Calculated properties

As5 P1, two-dimensional crystal, ε_biax = +3% in plane | DFT-PBEsol (remark: doubtful) | VBM depth below vacuum: 4.4 eV
S1 Se1 Sn2, two-dimensional crystal, ε_biax = +2.25% in plane | WC | VBM depth below vacuum: 4.6 eV